Computed values

| Compound | Space group | Functional | DOS at the Fermi level [per eV per atom] |
|---|---|---|---|
| rhombohedral La₄Zn₂InAl | R-3m, No. 166 | r²SCAN | 1.03 |